Simulation summary

CrRh in P4/mmm, Pd substituting for Rh, 1 in 16 by DFT-LDA → DOS within ~0.4 eV of EF 1.083 states/eV per atom
Nb14PtSn in Cmmm, Zr substituting for Nb (site 6 of 6), 7.14% Zr by r2SCAN-L → DOS within ~0.4 eV of EF 1.076 states/eV per atom
Ca3ScTi2O9 in P-3m1 by rMS-RPBEl → DOS within ~0.4 eV of EF 0.395 states/eV per atom
Ca2MgNi4Sb3 in P-4m2 by BEEF-vdW → DOS within ~0.4 eV of EF 0.551 states/eV per atom
4Hb-tantalum diselenide in P6_3/mmc, germanium incorporated on the selenium sublattice (Ge_Se) (site 1 of 2), substitution level 1/24 by r²SCAN → DOS within ~0.4 eV of EF 0.514 states/eV per atom
MoSi2-type Cr2Al, silicon incorporated on the chromium sublattice (Si_Cr), substitution level 1/18 by r²SCAN → DOS within ~0.4 eV of EF 0.708 states/eV per atom
W2MoGe2Si4 in I4mm, neutral tungsten on the molybdenum site (W_Mo), simulation box of 36 atoms by GGA-PBEsol → DOS within ~0.4 eV of EF 0.177 states/eV per atom
YbBi2O4I in P4/mmm, neutral vacant oxygen site (Va_O), simulation box of 32 atoms by HSE → DOS within ~0.4 eV of EF 0.325 states/eV per atom
Zr2In9 in P-3m1 by optB88-vdW → DOS within ~0.4 eV of EF 0.456 states/eV per atom
V4C2PS in P-6m2, boron incorporated on the carbon sublattice (B_C), substitution level 1/8 by r2SCAN+D3(BJ)-ATM → DOS within ~0.4 eV of EF 0.549 states/eV per atom
NbW3Se5Te3 in P3m1, neutral W interstitial, 36-atom cell by HSE → DOS within ~0.4 eV of EF 0.121 states/eV per atom
Ta2CrB2 in P4/mbm by r²SCAN → DOS within ~0.4 eV of EF 0.265 states/eV per atom